First-principles data

According to r²SCAN+rVV10 with HSE06 band edges, an antimony dopant on a tin site (SbSn) in CdCu2SSnTe3 (space group Cm, no. 8) (optimal growth conditions for forming the defect) has a formation energy with Fermi level at valence band top (charge +1) of 0.40 eV, a formation energy with Fermi level at valence band top (charge 0) of 0.79 eV and a formation energy with Fermi level at valence band top (charge -1) of 1.56 eV. At the r²SCAN+rVV10 with HSE06 band edges level, arsenic on the aluminum site (AsAl) in Al2As3In (space group Cc, no. 9) (4a (0.0, 0.42, 1)) shows a transition level above valence band (+2/+1) of 0.60 eV, a transition level below conduction band (+2/+1) of 1.44 eV, a transition level above valence band (+1/0) of 1.04 eV, a transition level below conduction band (+1/0) of 0.99 eV, a transition level above valence band (0/-1) of 1.93 eV and a transition level below conduction band (0/-1) of 0.10 eV. At the DFT-r2SCAN level, the (001) surface of Sr2RhF7 (space group P21/c) (ending in Sr over F, F and F) shows an outer atoms move out from slab middle (Sr) of -0.26 Å. According to DFT-r2SCAN, an excess electron self-trapped as a small polaron in magnesium niobate (MgNb2O6) (space group Pbcn, no. 60) has a trapping energy of 0.65 eV, a level below conduction band of 1.59 eV, a distortion energy of 0.94 eV and a hopping barrier of 0.19 eV.